{"compound": "cubic indium sesquioxide", "system": "N–Si defect pair (N_O–Si_In), charge +1, spin 1/2, on the In site with 6 O at a mean 2.19 Å, about C1 symmetry, nucleus: In with 1 N at 2.12 Å and 4 O at 2.17 to 2.22 Å, 2.12 Å from the atom with the most spin", "method": "PBEsol on HSE06 geometries", "remark": "this charge is never the stable one; the sign means little, as η is near 1", "quadrupole coupling eQVzz/h of ¹¹⁵In [MHz]": 289}
{"compound": "InGaZnO4 (indium gallium zinc oxide)", "space_group": "No. 10", "system": "In-site vacancy, Ga and Zn ordered in rows, charge -1, spin 1, on the In site with 6 O at a mean 2.19 Å, about C2h symmetry, nucleus: In with 6 O at 2.12 to 2.28 Å, 3.98 Å from the atom with the most spin, mean of 2 alike", "method": "hybrid DFT (HSE06)", "remark": "this charge is never the stable one", "quadrupole coupling eQVzz/h of ¹¹⁵In [MHz]": -135, "field-gradient asymmetry η": 0.46, "net spin on the atom (in its Voronoi cell) [electrons]": 0.000}